Relaxed structures from a DFT study of the reaction O-H* + O-SiH(NMe2)2* → (O)2SiH(NMe2)* + HNMe2 (later ligand exchange; following O-H* + SiH(NMe2)3 → O-SiH(NMe2)2* + HNMe2; the grafted Si is bonded to one O of the surface) on Si(100)-(2×1), with one OH and one H on each dimer, and every OH on the same side of the row

They can include metastable forms, forms that only their symmetry keeps from distorting, and reference structures, such as a clean host or a free molecule. Many lattices were held, and may come from another functional. Learned potentials proposed many of the starting structures, and made any amorphous part.

A slab (2 C, 29 H, 1 N, 4 O and 57 Si atoms), relaxed in r2SCAN+rVV10 with the first 32 atoms held:
93
Lattice="10.8715 0 0 0 10.8715 0 0 0 27.5" pbc="T T F"
H 0.806 0.806 6.006
H 6.239 0.804 6
H 1.912 1.912 6.006
H 7.35 1.914 6
H 3.524 3.524 6.006
H 8.957 3.522 6
H 4.63 4.63 6.006
H 10.068 4.632 6
H 0.804 6.239 6
H 6.242 6.242 6.006
H 7.348 7.348 6.006
H 1.914 7.35 6
H 3.522 8.957 6
H 8.959 8.959 6.006
H 4.632 10.068 6
H 10.066 10.066 6.006
Si 0 0 6.928
Si 5.436 0 6.928
Si 2.718 2.718 6.928
Si 8.154 2.718 6.928
Si 0 5.436 6.928
Si 5.436 5.436 6.928
Si 2.718 8.154 6.928
Si 8.154 8.154 6.928
Si 4.077 1.359 8.287
Si 9.513 1.359 8.287
Si 1.359 4.077 8.287
Si 6.795 4.077 8.287
Si 4.077 6.795 8.287
Si 9.513 6.795 8.287
Si 1.359 9.513 8.287
Si 6.795 9.513 8.287
Si 8.134 0.024 9.645
Si 5.474 2.699 9.638
Si 10.845 2.74 9.641
Si 8.159 5.414 9.646
Si 2.696 5.462 9.64
Si 0.023 8.147 9.646
Si 5.413 8.174 9.645
Si 2.738 10.832 9.638
Si 1.345 1.334 10.9
Si 4.101 4.092 10.902
Si 6.775 6.787 10.937
Si 9.519 9.531 10.936
Si 6.808 1.365 11.084
Si 9.495 4.071 11.072
Si 1.366 6.811 11.073
Si 4.073 9.5 11.085
Si 2.774 2.661 12.146
Si 8.179 8.127 12.22
Si 10.861 0.027 12.287
Si 5.406 5.448 12.29
Si 10.864 5.442 12.429
Si 8.158 2.719 12.509
Si 2.722 8.146 12.508
Si 5.448 10.863 12.457
Si 1.463 3.97 13.527
Si 4.023 1.416 13.7
Si 6.714 4.151 13.743
Si 9.454 6.847 13.729
Si 6.877 9.418 13.669
Si 1.291 9.59 13.737
Si 9.586 1.323 13.827
Si 4.112 6.721 13.834
Si 2.235 0.512 14.931
Si 0.598 2.295 14.919
Si 4.917 3.207 14.936
Si 3.129 4.844 14.922
Si 7.652 5.941 14.948
Si 10.373 8.65 14.938
Si 8.628 10.33 14.944
Si 5.957 7.677 14.972
H 2.624 0.152 16.326
H 5.28 2.81 16.328
H 8.033 5.573 16.346
H 10.728 8.285 16.344
O 0.446 3.006 16.417
O 2.384 4.994 16.401
O 5.579 8.196 16.502
O 7.993 10.583 16.474
H 6.154 8.896 16.836
H 8.564 0.142 17.119
Si 1.443 3.983 17.291
H 0.552 4.853 18.082
N 2.491 2.975 18.182
H 1.123 1.391 18.329
H 4.011 4.424 18.307
H 2.791 0.968 18.734
H 4.514 2.778 18.72
C 2.029 1.754 18.816
C 3.694 3.504 18.802
H 1.815 1.902 19.886
H 3.543 3.718 19.871

A slab (2 C, 29 H, 1 N, 4 O and 57 Si atoms), relaxed in r2SCAN+rVV10 with the first 32 atoms held:
93
Lattice="10.8715 0 0 0 10.8715 0 0 0 27.5" pbc="T T F"
H 0.806 0.806 6.006
H 6.239 0.804 6
H 1.912 1.912 6.006
H 7.35 1.914 6
H 3.524 3.524 6.006
H 8.957 3.522 6
H 4.63 4.63 6.006
H 10.068 4.632 6
H 0.804 6.239 6
H 6.242 6.242 6.006
H 7.348 7.348 6.006
H 1.914 7.35 6
H 3.522 8.957 6
H 8.959 8.959 6.006
H 4.632 10.068 6
H 10.066 10.066 6.006
Si 0 0 6.928
Si 5.436 0 6.928
Si 2.718 2.718 6.928
Si 8.154 2.718 6.928
Si 0 5.436 6.928
Si 5.436 5.436 6.928
Si 2.718 8.154 6.928
Si 8.154 8.154 6.928
Si 4.077 1.359 8.287
Si 9.513 1.359 8.287
Si 1.359 4.077 8.287
Si 6.795 4.077 8.287
Si 4.077 6.795 8.287
Si 9.513 6.795 8.287
Si 1.359 9.513 8.287
Si 6.795 9.513 8.287
Si 8.127 0.022 9.64
Si 5.441 2.695 9.644
Si 10.85 2.745 9.641
Si 8.177 5.43 9.644
Si 2.694 5.455 9.645
Si 0.019 8.115 9.637
Si 5.416 8.178 9.645
Si 2.756 10.854 9.638
Si 1.384 1.374 10.903
Si 4.058 4.069 10.935
Si 6.802 6.813 10.934
Si 9.497 9.488 10.901
Si 6.779 1.355 11.069
Si 9.518 4.094 11.07
Si 1.354 6.783 11.083
Si 4.088 9.52 11.082
Si 0.054 10.815 12.147
Si 5.464 5.407 12.217
Si 2.69 2.731 12.29
Si 8.142 8.179 12.288
Si 8.148 2.724 12.426
Si 5.44 0.002 12.505
Si 0.002 5.429 12.507
Si 2.726 8.147 12.454
Si 9.618 1.255 13.526
Si 4 1.434 13.743
Si 6.737 4.128 13.727
Si 4.157 6.7 13.659
Si 9.443 6.873 13.741
Si 1.302 9.571 13.702
Si 1.397 4.006 13.829
Si 6.863 9.476 13.823
Si 2.204 0.488 14.935
Si 0.427 2.123 14.923
Si 4.934 3.228 14.947
Si 7.65 5.931 14.937
Si 5.906 7.609 14.938
Si 10.384 8.67 14.935
Si 8.745 10.444 14.919
Si 3.239 4.964 14.968
H 8.178 2.685 15.934
H 2.543 0.102 16.337
H 5.312 2.862 16.346
H 8 5.572 16.347
H 10.762 8.331 16.34
O 8.62 0.273 16.432
O 10.588 2.228 16.428
O 2.869 5.49 16.497
O 5.265 7.848 16.468
Si 9.033 1.828 16.799
H 3.435 6.204 16.818
H 5.847 8.236 17.13
N 8.826 2.045 18.462
H 7.346 0.568 18.635
H 10.219 3.613 18.56
C 7.745 1.415 19.196
C 9.409 3.183 19.151
H 8.663 3.967 19.345
H 6.923 2.118 19.395
H 9.826 2.87 20.116
H 8.106 1.041 20.163
